| Compound | Space group | Case | Functional | Density of states within about 0.4 eV of the Fermi energy [states/eV per atom] |
|---|---|---|---|---|
| hexagonal Sc$_{3}$Pd$_{2}$In$_{3}$ | P$\bar{6}$2m | neutral vacancy on the Pd sublattice (VPd), supercell of 24 atoms | WC | 0.661 |